First-principles data

cubic TiFe4Zn (#216), biaxially strained by +0.8% in the (110) plane; PBEsol (remark: doubtful); average DOS within approximately ±0.2 eV of the Fermi level: 0.636 states/eV per atom; spin polarisation near the Fermi level: 9.97 %; largest on-site spin moment: 1.610 Bohr magnetons; E_strain: 1.451 meV atom⁻¹; average in-plane stress (tensile positive): 2.862 GPa
cubic NiRhPdGa (#216), biaxially strained by -2% in the (001) plane; PBEsol; average DOS within approximately ±0.2 eV of the Fermi level: 1.149 states/eV per atom; Fermi velocity averaged over the Fermi surface: 1.726 10⁵ m/s; spin polarisation near the Fermi level: -60.59 %; largest on-site spin moment: 0.540 Bohr magnetons; magnetocrystalline anisotropy energy (positive for an easy axis): 0.020 meV atom⁻¹; magnetocrystalline anisotropy constant K (K > 0 for an easy axis): 0.243 MJ/m³
orthorhombic VPt3 (#59); r2SCAN; average DOS within approximately ±0.2 eV of the Fermi level: 0.822 states/eV per atom; G_VRH: 83.19 GPa; Young's modulus (Voigt–Reuss–Hill average): 226.5 GPa; energy relative to the Pm-3m phase: 29.65 meV atom⁻¹; Poisson's ratio (Hill): 0.361; speed of sound (longitudinal, polycrystalline): 4.602 km s⁻¹
tetragonal FeNiAl2 (#123); r²SCAN-L; average DOS within approximately ±0.2 eV of the Fermi level: 0.525 states/eV per atom; Fermi velocity averaged over the Fermi surface: 3.186 10⁵ m/s
Zr5Ru4In (P4/mmm), +1.2% uniaxial strain along [100]; PBEsol (remark: doubtful); average DOS within approximately ±0.2 eV of the Fermi level: 0.348 states/eV per atom
trigonal Sn3S3Se2Te (#156); optB88-vdW; average DOS within approximately ±0.2 eV of the Fermi level: 0.168 states/eV per atom
Cu2ZnSi2 (C2/m), -1% biaxial strain in the (001) plane; PBEsol; average DOS within approximately ±0.2 eV of the Fermi level: 0.272 states/eV per atom; average in-plane stress (tensile positive): -0.570 GPa
cubic Pt3Sn (#225); r2SCAN; average DOS within approximately ±0.2 eV of the Fermi level: 0.441 states/eV per atom; Fermi velocity averaged over the Fermi surface: 8.041 10⁵ m/s
tetragonal WZnSi2 (#119), at the lattice parameters of WZnAl2; optB88-vdW; average DOS within approximately ±0.2 eV of the Fermi level: 0.640 states/eV per atom; Fermi velocity averaged over the Fermi surface: 4.064 10⁵ m/s
C40 NbSi2 (P6222), +3% biaxial strain in the (10-10) plane, other dimensions held; PBEsol; average DOS within approximately ±0.2 eV of the Fermi level: 0.427 states/eV per atom; E_strain: 36.90 meV atom⁻¹; average in-plane stress (tensile positive): 12.98 GPa
AlB2-type NbB2, ε_biax = +3.6% in the (10-10) plane, all other strains zero; SG4; average DOS within approximately ±0.2 eV of the Fermi level: 0.381 states/eV per atom; Fermi velocity averaged over the Fermi surface: 7.529 10⁵ m/s; E_strain: 49.35 meV atom⁻¹; average in-plane stress (tensile positive): 22.48 GPa
cubic VBiO3 (#221), at the lattice parameters of AlBiO3; SCAN; average DOS within approximately ±0.2 eV of the Fermi level: 0.623 states/eV per atom; spin polarisation near the Fermi level: 75.07 %; largest on-site spin moment: 1.541 Bohr magnetons
trigonal Pd2AuTe6 (#162), ε_biax = +2.4% in the (0001) plane, all other strains zero; r2SCAN; average DOS within approximately ±0.2 eV of the Fermi level: 0.528 states/eV per atom; E_strain: 14.43 meV atom⁻¹; average in-plane stress (tensile positive): 3.541 GPa
tetragonal Pt4Zn3Al (#139); HSE06; average DOS within approximately ±0.2 eV of the Fermi level: 0.182 states/eV per atom; G_VRH: 81.96 GPa; Young's modulus (Voigt–Reuss–Hill average): 215.2 GPa; elastic stiffness constant C11: 288.5 GPa; elastic stiffness constant C12: 158.0 GPa; elastic stiffness constant C13: 142.7 GPa
hexagonal BaRh3Ge2 (#191); r2SCAN (remark: doubtful); average DOS within approximately ±0.2 eV of the Fermi level: 0.249 states/eV per atom
monoclinic Sr2ZrIrO6 (#12), under an applied pressure of 6 GPa; r2SCAN; average DOS within approximately ±0.2 eV of the Fermi level: 0.333 states/eV per atom; spin polarisation near the Fermi level: -90.41 %; largest on-site spin moment: 0.519 Bohr magnetons